crystal	space group	method	remark	result
cubic SrF$_2$(110)/defect chalcopyrite ZnAl$_2$Te$_4$(001), fit 3	-	r2SCAN+rVV10 with HSE06 band edges	-	valence band step from the substrate to the film -5.58 eV; conduction band step from the substrate to the film 1.29 eV
MoSi$_2$(110) contact to ML Bi$_2$Te$_3$	-	r2SCAN+rVV10	-	work of separation without relaxation 1.25 J/m^2; vertical distance between the monolayer and the surface 2.77 Å; work function Φ of the contact 4.18 eV; E$_{vac}$(with sheet) − E$_{vac}$(without sheet) 0.172 eV
rhombohedral LaAlO$_3$(10$\bar{1}$4) covered by Cu3Au-type HfIr$_3$(110)	-	r2SCAN+rVV10	this method failed a lab check: work of separation	ideal work of separation (W$_{sep}$) 2.33 J/m^2
D022 NbAl3	I4/mmm	r²SCAN	-	net magnetic moment μ 0.00 μB per atom